Calculated properties

HSE gives Pd3Sc2S6 (Im-3m, no. 229) a theoretical smallest direct band-gap energy E_g,dir of 2.50 eV.
r2SCAN+U gives a (10-10) slab of ZnMn4O5 (P6_3mc, no. 186) an ionisation energy of 3.93 eV.
r²SCAN gives MgMn3Al2Ge2 (P-4m2, no. 115) a formation energy ΔE_cp relative to the most competing phases of 166 meV atom⁻¹ and an electronic DOS g(E_F) of 0.42 per eV per atom.
r²SCAN predicts that Cu6ZnSn (P-1, no. 2) has an average volume per atom of 14.4 Å³/atom.
r2SCAN+rVV10 gives Ga2SiTe5 (P21) a density of 5.29 g/cm³, a formation energy ΔE_cp relative to the most competing phases of 35 meV atom⁻¹ and an E_coh of 3.16 eV/atom.
r2SCAN+rVV10 gives YZr2Te3 (P6_3/mmc, no. 194) an E_coh of 5.16 eV/atom and an electronic DOS g(E_F) of 0.353 per eV per atom.
r²SCAN gives Fe4Os (I4/mmm, no. 139) a magnetic moment of 0.00 μB per atom.
r²SCAN gives SrV3In5 (P6/mmm, no. 191) a maximum on-site magnetic moment of 2.05 μB, a magnetization of 0.08 T, a modulus of the electron spin polarization P(E_F) of 11 % and a FM stabilisation energy against the most favourable competing order of -95 meV per magnetic atom.
r2SCAN+rVV10 predicts that GeTa2Te6 (P-1) has an E_form of -0.29 eV/atom.
r2SCAN+D4 predicts that Nb2VTeSe8 (P21/m) has a magnetic moment of 0.00 μB per atom.
r2SCAN+rVV10 predicts that Mg2CoSe3 (P4/nmm, no. 129) has an average volume per atom of 20.0 Å³/atom.
r2SCAN+U predicts that KFeO2 (Pna21) has a density of 3.28 g/cm³ and a formation energy ΔE_cp relative to the most competing phases of 6 meV atom⁻¹.
HSE gives Li3Mg2OsO6 (Fddd, no. 70) a theoretical E_g of 2.88 eV.
r2SCAN+rVV10 gives NbNi2As3 (P-6m2) an E_form of -0.48 eV/atom.
r2SCAN+rVV10 gives a (010) slab of Fr3KPt2BiSb3 (Pmn2_1, no. 31) an ionisation energy of 2.35 eV.
HSE gives La4BeAl2SiO12 (I4/mmm, no. 139) a HSE06 Young's modulus of 333 GPa, a HSE06 shear modulus G of 135 GPa and a B of 211 GPa.
r2SCAN+rVV10 gives Sb2Se2S (R-3m, no. 166) an E_exf of 19.5 meV/Å², an isolated-layer ionization energy IE (work function if metallic) of 5.58 eV, an isolated-layer net areal moment density m/A of 0 μB per nm², a theoretical monolayer E_g,dir − E_g of 0.20 eV and a theoretical E_g(monolayer) − E_g(bulk) of 0.67 eV.
r2SCAN+rVV10 predicts that CaMnHf2Se6 (C2/m, no. 12) has a magnetic moment of 0.00 μB per atom.
r²SCAN predicts that SmAgUO5 (P21/c) has a density of 8.00 g/cm³ and a formation energy ΔE_cp relative to the most competing phases of 46 meV atom⁻¹.
r²SCAN gives Pt3AgO (R-3m) an E_form of 0.05 eV/atom.
an optimally tuned hybrid (PBE-based, with a spin-orbit correction) predicts that NiAs-type MgTe has a theoretical difference between the minimum direct gap and the fundamental gap with the optimally tuned hybrid functional of 1.36 eV.
GGA-PBEsol gives TiMoBe4 (P6_3/mmc, no. 194) (remark: the magnetic order is undecided) a magnetic moment of 0.06 μB per atom.
r²SCAN predicts that CrPdAl3 (P3m1, no. 156) (remark: the magnetic order is undecided) has a maximum on-site magnetic moment of 3.20 μB and a modulus of the electron spin polarization P(E_F) of 0.00 %.
r²SCAN gives Cu4IrO4 (I4/mmm) a magnetic moment of 0.00 μB per atom.